Calculated properties

Q: What does DFT-LDA give for BaSr2O3 (Immm) (remark: doubtful)?
A: The hole conductivity effective mass (directional harmonic mean) is 0.908 m_0.

Q: What does DFT (PBEsol) give for LaSc2AlO6 (R3) (remark: doubtful)?
A: The hole conductivity effective mass (directional harmonic mean) is 2.043 m_0.

Task: estimate the BEEF-vdW result for Na2ReI6 (P-31m) (remark: not the ground state; doubtful).
Answer: hole conductivity effective mass (directional harmonic mean) 1.385 m_0

Task: estimate the DFT (PBEsol) result for Cs2SrSe2O8 (R-3m) (remark: doubtful).
Answer: hole conductivity effective mass (directional harmonic mean) 7.928 m_0

Q: What does r2SCAN+D3(BJ) give for Cs2PdTeSe (Pmc21)?
A: The hole conductivity effective mass (directional harmonic mean) is 1.893 m_0.

Task: estimate the DFT (PBEsol) result for PbGe3O8 (P2) (remark: doubtful).
Answer: hole conductivity effective mass (directional harmonic mean) 2.519 m_0

Task: estimate the r2SCAN+D3(BJ) result for LaFI2 (P63/mmc).
Answer: hole conductivity effective mass (directional harmonic mean) 0.794 m_0

Q: What does DFT (PBEsol) give for Rb2NaLiCu2As2 (Pm) (remark: doubtful)?
A: The hole conductivity effective mass (directional harmonic mean) is 0.424 m_0.

Task: estimate the DFT-LDA result for Cd3Zn2S2Te3 (Imm2).
Answer: hole conductivity effective mass (directional harmonic mean) 0.154 m_0

Task: estimate the DFT-LDA result for a nanosheet of Mo2S3Te (C2/m) (3-layer slab).
Answer: hole conductivity effective mass (directional harmonic mean) 1.001 m_0

Q: What does GAM give for BeTlBr3 (C2/m)?
A: The hole conductivity effective mass (directional harmonic mean) is 1.567 m_0.

Task: estimate the DFT (PBEsol) result for MgGa2Te4 (I-42m).
Answer: hole conductivity effective mass (directional harmonic mean) 0.208 m_0, G_VRH 14.64 GPa, modulus of elasticity (Hill average) 37.95 GPa, second-order elastic constant C11 49.98 GPa and second-order elastic constant C12 36.19 GPa

Q: What does DFT (r2SCAN) give for In2AlGa3As4Sb2 (P1)?
A: The hole conductivity effective mass (directional harmonic mean) is 0.094 m_0, the G_VRH is 35.85 GPa, the modulus of elasticity (Hill average) is 89.93 GPa, the mixing enthalpy with respect to Cm InAl2As2Sb and Cm InGa2As2Sb is -2.285 meV/atom, the ν (Hill average) is 0.254 and the Vickers hardness (empirical model) is 5.414 GPa.

Task: estimate the DFT (PBEsol) result for Li2ScSbS4 (P2/m).
Answer: hole conductivity effective mass (directional harmonic mean) 0.283 m_0, G_VRH 34.29 GPa, modulus of elasticity (Hill average) 84.92 GPa, Γ-point frequency of the computational cell's topmost phonon branch 327.1 1/cm, ν (Hill average) 0.238 and vL (polycrystal) 5.380 km/s

Q: What does DFT (PBEsol) give for Ba4Cu8TeSe7 (Pm)?
A: The hole conductivity effective mass (directional harmonic mean) is 0.265 m_0 and the mixing enthalpy with respect to Pnma BaCu2Te2 and Pnma BaCu2Se2 is 13.77 meV/atom.

Task: estimate the DFT (PBEsol) result for Li4CuNBr2 (Immm) (remark: doubtful).
Answer: hole conductivity effective mass (directional harmonic mean) 1.099 m_0

Q: What does r2SCAN+D3(BJ) give for a nanosheet of NbSe2Br2 (C2/m) (layer count 1) (remark: doubtful)?
A: The hole conductivity effective mass (directional harmonic mean) is 3.582 m_0.

Q: What does hybrid DFT (HSE06) give for K2PdTe2 (Immm) (remark: doubtful)?
A: The hole conductivity effective mass (directional harmonic mean) is 0.473 m_0.

Q: What does hybrid DFT (HSE06) give for Mg3CdSe4 (P-43m)?
A: The hole conductivity effective mass (directional harmonic mean) is 0.468 m_0 and the mixing enthalpy with respect to F-43m CdSe and F-43m MgSe is 0.750 meV/atom.

Task: estimate the PBEsol+D3(BJ) result for Ba2Cu3AgO4 (C2/m).
Answer: hole conductivity effective mass (directional harmonic mean) 0.739 m_0 and mixing enthalpy with respect to I41/amd BaAg2O2 and I41/amd BaCu2O2 -2.961 meV/atom

Task: estimate the rVV10 result for MgTeMoO6 (P21212) (remark: doubtful).
Answer: hole conductivity effective mass (directional harmonic mean) 2.717 m_0

Q: What does DFT (PBEsol) give for Pb3S2Te (C2/c)?
A: The hole conductivity effective mass (directional harmonic mean) is 0.116 m_0, the G_VRH is 27.58 GPa, the modulus of elasticity (Hill average) is 70.20 GPa, the ν (Hill average) is 0.273 and the vL (polycrystal) is 3.325 km/s.

Task: estimate the AK13 result for HgMg2S2Se (Cm).
Answer: hole conductivity effective mass (directional harmonic mean) 0.564 m_0

Task: estimate the DFT (PBEsol) result for α-PbO2-type GeO2 (remark: doubtful).
Answer: hole conductivity effective mass (directional harmonic mean) 0.826 m_0